* Cu3IrPt2 [P4/mmm, #123]: PBEsol bulk modulus 239 GPa
* SnHfSSe3 [P3m1, #156]: rev-vdW-DF2 bulk modulus 32 GPa
* Ti2Al3 [C2/m]: SevenNet-l3i5 (machine-learned potential) (remark: doubtful: it relaxed to a cell whose proportions differ from the given one's by over 8%) bulk modulus 110 GPa
* Mg2Li2AsP [P-4m2, #115], 1 + 1 superlattice: PET-OMAD-S (machine-learned potential) bulk modulus 47 GPa
* RuV2Ta [F-43m, #216]: PBEsol bulk modulus 242 GPa
* In2AlYF8 [P-1, #2]: PBEsol bulk modulus 24 GPa
* Y2SSe2 [R-3m]: rVV10 bulk modulus 35 GPa
* W2TiCr3 [Amm2]: PBEsol bulk modulus 254 GPa